DFT results

[GGA-PBEsol] orthorhombic platinum silicide (Pnma): density of electronic states g(E) within roughly 0.4 eV on either side of the Fermi level = 0.248 states/eV per atom